SnNbO$_{4}$ in Cm, #8, (100) surface plane by r2SCAN meta-GGA (remark: perhaps lowered by a distortion) -> surface energy 0.7 J/m²
LaYO$_{2}$(O$_{2}$) in P2$_{1}$/m, #11, (201) surface plane by r2SCAN meta-GGA -> surface energy 0.9 J/m²
polonium dioxide in Fm-3m, #225, (211) surface plane by r²SCAN+rVV10 (remark: perhaps lowered by a distortion) -> surface energy 0.8 J/m²
Sr4Pd5Zn3 in P-6m2, (10-14) surface by r2SCAN meta-GGA -> surface energy 0.8 J/m²
ScHfN2 in P63/mmc, (10-10) surface by r2SCAN meta-GGA -> surface energy 1.8 J/m²
monoclinic silver antimony sulfide in C2/c, #15, (110) surface plane by r²SCAN+rVV10 -> surface energy 0.5 J/m²
LuMn6Sn6 in P6/mmm, (10-11) surface by r2SCAN meta-GGA -> surface energy 0.9 J/m²
Ag$_{6}$SiO$_{4}$(SO$_{4}$) in I4$_{1}$/amd, #141, (100) surface plane by r2SCAN meta-GGA -> surface energy 0.5 J/m²
Sr2Pd5Sb3 in Ibam, (110) surface by r2SCAN meta-GGA (remark: perhaps lowered by a distortion) -> surface energy 0.8 J/m²
Na$_{4}$SnO$_{3}$ in Cc, #9, (11-1) surface plane by r2SCAN meta-GGA -> surface energy 0.5 J/m²
gamma-yttrium disilicate, (001) surface plane by r2SCAN meta-GGA -> surface energy 1.4 J/m²
Na$_{2}$Sr$_{6}$Ir in Fm-3m, #225, (111) surface plane by r2SCAN meta-GGA -> surface energy 0.3 J/m²